Calculated properties

Calculations on RbNbTe2 (P63/mmc) with G0W0 from r²SCAN yield an electrons' onset of fast impact ionisation by G0W0 of 2.2 eV, a computed band gap by G0W0, as the ionisation rates use it of 0.99 eV, a holes' onset of fast impact ionisation by G0W0 of 3.3 eV and a lifetime of electrons 15 eV above the conduction bottom by G0W0 of 0.45 fs.
Calculations on triclinic Cs$_{4}$HgCdSn$_{2}$ (P-1) with G0W0 from r²SCAN yield an electrons' onset of fast impact ionisation by G0W0 of 2.2 eV, a computed band gap by G0W0, as the ionisation rates use it of 0.69 eV and a lifetime of electrons 15 eV above the conduction bottom by G0W0 of 0.49 fs.
With G0W0 from r²SCAN, we obtain for orthorhombic Zn$_{2}$AlPN$_{4}$ (Pmn2$_{1}$) an electrons' onset of fast impact ionisation by G0W0 of 10.3 eV, a computed band gap by G0W0, as the ionisation rates use it of 4.58 eV, a holes' onset of fast impact ionisation by G0W0 of 8.8 eV and a lifetime of electrons 15 eV above the conduction bottom by G0W0 of 1.47 fs.
Calculations on orthorhombic LiAg$_{2}$PO$_{4}$ (Pmn2$_{1}$) with G0W0 from r²SCAN yield an electrons' onset of fast impact ionisation by G0W0 of 9.5 eV, a computed band gap by G0W0, as the ionisation rates use it of 3.36 eV, a holes' onset of fast impact ionisation by G0W0 of 6.1 eV and a lifetime of electrons 15 eV above the conduction bottom by G0W0 of 2.18 fs.
With G0W0 from r²SCAN, we obtain for orthorhombic Na$_{2}$AlGeO$_{3}$N (Pmn2$_{1}$) an electrons' onset of fast impact ionisation by G0W0 of 11.7 eV, a computed band gap by G0W0, as the ionisation rates use it of 3.78 eV, a holes' onset of fast impact ionisation by G0W0 of 14.0 eV and a lifetime of electrons 15 eV above the conduction bottom by G0W0 of 2.44 fs.
Calculations on tetragonal Ba$_{2}$PbTiO$_{6}$ (P4mm) with G0W0 from r²SCAN yield an electrons' onset of fast impact ionisation by G0W0 of 10.6 eV, a computed band gap by G0W0, as the ionisation rates use it of 2.63 eV, a holes' onset of fast impact ionisation by G0W0 of 5.9 eV and a lifetime of electrons 15 eV above the conduction bottom by G0W0 of 1.49 fs.
With G0W0 from r²SCAN, we obtain for orthorhombic Li$_{2}$InGeO$_{3}$N (Pmn2$_{1}$) an electrons' onset of fast impact ionisation by G0W0 of 10.4 eV, a computed band gap by G0W0, as the ionisation rates use it of 3.36 eV, a holes' onset of fast impact ionisation by G0W0 of 7.0 eV and a lifetime of electrons 15 eV above the conduction bottom by G0W0 of 2.30 fs.